With DFT-r2SCAN, we obtain for Ba$_7$Rh$_3$ in #186 a minimum Ba–Rh interatomic distance of 3.00 Å.
With DFT-r2SCAN, we obtain for Ca$_2$Au$_3$Ga$_6$ in #189 a minimum Au–Ga interatomic distance of 2.52 Å and a minimum Ca–Au interatomic distance of 3.23 Å.
With DFT-r2SCAN, we obtain for Y$_2$Cu$_3$AgAl$_4$ in #115 a minimum Cu–Al interatomic distance of 2.38 Å, a minimum Ag–Al interatomic distance of 2.52 Å and a minimum Y–Cu interatomic distance of 3.16 Å.
With DFT-r2SCAN, we obtain for Sc4Ni7Ge6 in Im-3m a minimum Ni–Ge interatomic distance of 2.43 Å and a minimum Sc–Ni interatomic distance of 2.78 Å.
Calculations on CsAgCu$_2$Br$_4$ in #23 with r2SCAN+rVV10 yield a minimum Cu–Br interatomic distance of 2.26 Å, a minimum Ag–Br interatomic distance of 2.71 Å and a minimum Cs–Br interatomic distance of 3.58 Å.
Calculations on Mn$_2$CoSb in #44 with DFT-r2SCAN yield a minimum Mn–Co interatomic distance of 2.69 Å, a minimum Co–Sb interatomic distance of 2.75 Å and a first-neighbor distance r(Mn–Mn) of 2.75 Å.
Calculations on HfAg$_5$ in #12 with DFT-r2SCAN yield a first-neighbor distance r(Ag–Ag) of 2.84 Å and a minimum Hf–Ag interatomic distance of 2.89 Å.
Calculations on TiNi$_4$Ir in #216 with DFT-r2SCAN yield a first-neighbor distance r(Ni–Ni) of 2.31 Å, a minimum Ni–Ir interatomic distance of 2.72 Å and a minimum Ti–Ni interatomic distance of 2.72 Å.